## GaAlP2 (R3m), electrons
r²SCAN + spin-orbit coupling results
thermopower at 600 K for a doping level of 1e+18 cm⁻³: -596 μV K⁻¹
thermopower at 600 K for a doping level of 1e+19 cm⁻³: -399 μV K⁻¹
thermopower at 600 K for a doping level of 1e+20 cm⁻³: -209 μV K⁻¹
thermopower at 600 K for a doping level of 1e+21 cm⁻³: -83 μV K⁻¹

## YSnF<sub>7</sub> (#14), positive charge carriers (holes)
r²SCAN + spin-orbit coupling results
remark: The holes are so heavy that they may hop rather than move in bands, which the calculation assumes
thermopower at 600 K for a doping level of 1e+18 cm⁻³: 832 μV K⁻¹
thermopower at 600 K for a doping level of 1e+19 cm⁻³: 634 μV K⁻¹
thermopower at 600 K for a doping level of 1e+20 cm⁻³: 436 μV K⁻¹
thermopower at 600 K for a doping level of 1e+21 cm⁻³: 237 μV K⁻¹

## barium zirconate (#74), electron transport
HSE06 + spin-orbit coupling results
thermopower at 600 K for a doping level of 1e+18 cm⁻³: -627 μV K⁻¹
thermopower at 600 K for a doping level of 1e+19 cm⁻³: -430 μV K⁻¹
thermopower at 600 K for a doping level of 1e+20 cm⁻³: -241 μV K⁻¹
thermopower at 600 K for a doping level of 1e+21 cm⁻³: -92 μV K⁻¹

## CBTS (#5), electron transport
HSE06 + spin-orbit coupling results
thermopower at 600 K for a doping level of 1e+18 cm⁻³: -455 μV K⁻¹
thermopower at 600 K for a doping level of 1e+19 cm⁻³: -261 μV K⁻¹
thermopower at 600 K for a doping level of 1e+20 cm⁻³: -100 μV K⁻¹
thermopower at 600 K for a doping level of 1e+21 cm⁻³: -39 μV K⁻¹